rock-salt CaSe in Fm-3m was studied in r2SCAN+rVV10 with HSE06 band edges, where its p-type doping limit above the VBM equals -0.66 eV and its n-type doping limit below the CBM equals -1.30 eV. Within r2SCAN with HSE06 band edges, ZnMg2O3 in P-3m1, No. 164 is found to have a p-type doping limit above the VBM of 0.54 eV and an n-type doping limit below the CBM of 1.03 eV. Within r2SCAN with HSE06 band edges, CdSiP2 in I-42d is found to have a p-type doping limit above the VBM of -0.07 eV and an n-type doping limit below the CBM of -0.09 eV. Within r2SCAN with HSE06 band edges, NaCa2Si3O9H in P-1, No. 2 (remark: only lower bounds) is found to have a p-type doping limit above the VBM of 1.77 eV and an n-type doping limit below the CBM of 2.80 eV. Within r2SCAN with HSE06 band edges, Ba3CaSi2 in Ibam is found to have a p-type doping limit above the VBM of -0.28 eV and an n-type doping limit below the CBM of -0.70 eV. aluminium vanadate (AlVO4) in C2/m, No. 12 was studied in r2SCAN with HSE06 band edges (remark: only lower bounds), where its p-type doping limit above the VBM equals 1.94 eV and its n-type doping limit below the CBM equals 0.00 eV. Within r2SCAN with HSE06 band edges, krieselite (Al2GeO4F2) (remark: only lower bounds) is found to have a p-type doping limit above the VBM of 1.32 eV and an n-type doping limit below the CBM of 1.55 eV. InAlN2 in Pna21 was studied in r2SCAN with HSE06 band edges, where its p-type doping limit above the VBM equals 0.28 eV and its n-type doping limit below the CBM equals -1.32 eV. indium tellurate (In2TeO6) in P321, No. 150 was studied in r2SCAN with HSE06 band edges, where its p-type doping limit above the VBM equals 1.51 eV and its n-type doping limit below the CBM equals -1.38 eV. Pt3Ta2Se8 in Pbam, No. 55 was studied in r2SCAN with HSE06 band edges, where its p-type doping limit above the VBM equals -0.24 eV and its n-type doping limit below the CBM equals -0.55 eV. In2CdGeAs4 in I-42m, No. 121 was studied in r2SCAN+rVV10 with HSE06 band edges, where its p-type doping limit above the VBM equals 0.12 eV and its n-type doping limit below the CBM equals -0.31 eV. calcium indium sulfide (CaIn2S4) in Cccm, No. 66 was studied in r2SCAN with HSE06 band edges, where its p-type doping limit above the VBM equals 0.70 eV and its n-type doping limit below the CBM equals 0.52 eV.